Calculated properties

| Compound | Symmetry | Case | Theory | Shortest Cd–S bond length, q = 0 [Å] | Cd off-site displacement, q = 0 [Å] |
|---|---|---|---|---|---|
| zinc-blende ZnS | F-43m | Cd on Zn's site | DD-RSH-CAM | 2.45 | 0.03 |